MgAgAs in Pnma, (210) surface | DFT (r2SCAN) | γ$_{surf}$: 0.60 J/m2
CdBe$_{2}$Se$_{3}$ in Fdd2 | r2SCAN+rVV10 | bulk modulus B: 69 GPa